DFT results

With DFT-PBEsol, we obtain for a neutral missing Al atom in CrVO4-type AlPO4 (supercell size: 48 atoms) (remark: doubtful: the moment doesn't fit the electron count, so bands are partly filled on this k-mesh) a net spin magnetic moment per cell of 2.443 Bohr magnetons and a maximum spin magnetic moment on a single atom of 0.422 Bohr magnetons. With DFT-PBEsol, we obtain for substitutional P on the S site in KAuCdS2 in P2/c, No. 13 (on 1 of 12 sublattice sites) a net spin magnetic moment per cell of 1 Bohr magnetons and a maximum spin magnetic moment on a single atom of 0.271 Bohr magnetons. With HISS, we obtain for a neutral Ni-on-Co antisite defect in CuCoNiO4 in Imma, No. 74 (supercell size: 28 atoms) a net spin magnetic moment per cell of 1 Bohr magnetons and a maximum spin magnetic moment on a single atom of 0.878 Bohr magnetons. Calculations on Co substituting for Si in chalcopyrite ZnSiAs2 in I-42d (1 in 10) with DFT-r2SCAN yield a net spin magnetic moment per cell of 1 Bohr magnetons and a maximum spin magnetic moment on a single atom of 1.496 Bohr magnetons. With rVV10, we obtain for Al substituting for Hf in HfS3 in P21/m (1 in 8) a net spin magnetic moment per cell of 1 Bohr magnetons and a maximum spin magnetic moment on a single atom of 0.139 Bohr magnetons. Calculations on substitutional Pb on the In site in In2GeSiO7 in Cm, No. 8 (on 1 of 6 sublattice sites) with r2SCAN+rVV10 yield a net spin magnetic moment per cell of 1 Bohr magnetons and a maximum spin magnetic moment on a single atom of 0.195 Bohr magnetons. Calculations on substitutional Sc on the La site in Ba2LaFeO6 in Fm-3m, No. 225 (on 1 of 4 sublattice sites) with DFT-r2SCAN yield a net spin magnetic moment per cell of 12 Bohr magnetons and a maximum spin magnetic moment on a single atom of 2.641 Bohr magnetons. With DFT-r2SCAN, we obtain for Hf substituting for Cu in chalcopyrite CuGaS2 in I-42d (1 in 8) (remark: doubtful: the moment doesn't fit the electron count, so bands are partly filled on this k-mesh) a net spin magnetic moment per cell of 1.594 Bohr magnetons and a maximum spin magnetic moment on a single atom of 0.665 Bohr magnetons. Calculations on substitutional Pd on the Sc site (site 1 of 2) in Sc2S3 in Fddd, No. 70 (on 1 of 16 sublattice sites) with EV93 yield a net spin magnetic moment per cell of 0.997 Bohr magnetons and a maximum spin magnetic moment on a single atom of 0.396 Bohr magnetons. With OFR2, we obtain for a neutral B-on-P antisite defect (site 4 of 4) in B3P2Sb in P3m1, No. 156 (supercell size: 48 atoms) (remark: doubtful: the moment doesn't fit the electron count, so bands are partly filled on this k-mesh) a net spin magnetic moment per cell of 0.734 Bohr magnetons and a maximum spin magnetic moment on a single atom of 0.090 Bohr magnetons. Calculations on substitutional Zn on the Co site in Rb2AgCoCl6 in Fm-3m, No. 225 (on 1 of 4 sublattice sites) with DFT-HSE06 yield a net spin magnetic moment per cell of 3 Bohr magnetons and a maximum spin magnetic moment on a single atom of 1.690 Bohr magnetons. Calculations on C substituting for Al in rhombohedral LaAlO3 in R-3c (1 in 8) with DFT-PBEsol yield a net spin magnetic moment per cell of 1 Bohr magnetons and a maximum spin magnetic moment on a single atom of 0.217 Bohr magnetons. With DFT-r2SCAN, we obtain for substitutional Cl on the Se site (site 1 of 5) in ordered Hf0.75Zr0.25S0.75Se1.25 in P1, No. 1 (on 1 of 10 sublattice sites) (remark: doubtful) a net spin magnetic moment per cell of 0.293 Bohr magnetons and a maximum spin magnetic moment on a single atom of 0.073 Bohr magnetons. With rVV10, we obtain for a neutral missing Br atom (next to 3 V) in V2MnBr6 in C2/m, No. 12 (supercell size: 27 atoms) (remark: not the ground state) a net spin magnetic moment per cell of 34 Bohr magnetons and a maximum spin magnetic moment on a single atom of 4.543 Bohr magnetons. Calculations on a neutral missing In atom in ordered YIn0.5Al0.5N2 in Pm, No. 6 (supercell size: 32 atoms) with DFT-PBEsol yield a net spin magnetic moment per cell of 3 Bohr magnetons and a maximum spin magnetic moment on a single atom of 0.516 Bohr magnetons. Calculations on substitutional Se on the O site (5-fold site) in orthorhombic YVO3 (on 1 of 24 sublattice sites) with MGGAC yield a net spin magnetic moment per cell of 16 Bohr magnetons and a maximum spin magnetic moment on a single atom of 1.872 Bohr magnetons.